Simulation summary

When CsCl-type strontia (under 10 GPa) is calculated with TASK (remark: doubtful), the directional harmonic mean hole mass ⟨1/m$_{h}$*⟩⁻¹ is 0.908 m_0.
When Pb$_{2}$Hg$_{2}$S$_{3}$Te (R3m, No. 160) is calculated with r2SCAN-L, the calculated lowest direct band-gap energy E$_{dir}$ is 0.523 eV.